First-principles data

When the reaction Rh(acac)* + O* → Rh(CH3C(O)CHC(CH2)O)* + OH* on Rh(211) (acac: acetylacetonate) is calculated with RPBE//rev-vdW-DF2 (remark: this method puts whole depositions too far uphill), the ΔE_rxn (species adsorbed separately) is -0.43 eV.
When the etch step Cl2(g) → Cl (on 1 O) + Cl (on 1 Sn) (Cl2 breaking its Cl-Cl bond) on adsorbate-free rutile SnO2(110) (computational cell spanning 1.29 nm² in the surface plane) is calculated with transition-state theory on HSE06-D3(BJ)//r2SCAN+rVV10 (remark: not checked against measurements; sensitive to the slab's thickness), the common logarithm of the rate in s⁻¹ per empty site for crossing the barrier from the gas at 1 Torr and 600 °C is 4.4, the log₁₀[k(25 °C)/s⁻¹] for reaction from the adsorbed complex is 8.6, the log₁₀[k(250 °C)/s⁻¹] for reaction from the adsorbed complex is 10.2 and the log₁₀[k(600 °C)/s⁻¹] for reaction from the adsorbed complex is 11.0.
When a C atom (in C2F3O2; bonded to 2 O and C) of reacted CF3COOH (split into C2F3O2 (on Mo) and H (on Mo)) on Mo(110), with half a layer of O in threefold hollows (2×1) (coverage 0.89 per nm²) is calculated with RPBE ΔSCF on r2SCAN+rVV10 geometries (remark: its lab check passed, but had no case like this; other products may be lower), the binding energy of the C 1s photoemission line (zero at the Fermi level, calibrated using one measured line) is 287.22 eV.
When an O atom (bonded to 2 In and 2 Zn; 3.62 Å from the defect) at an O vacancy (charge +2; the missing O was bonded to 3 In and 2 Zn; nearest metals In at 2.5 Å, In at 2.5 Å, Zn at 2.5 Å, In at 2.6 Å and Zn at 2.7 Å) in amorphous In-Zn-O with In:Zn = 1:5 is calculated with LAK on r2SCAN geometries (remark: such values missed their lab check; a learned potential made the glass; the sign means little, as η is near 1), the ¹⁷O quadrupole coupling constant (C_Q) is 2.71 MHz.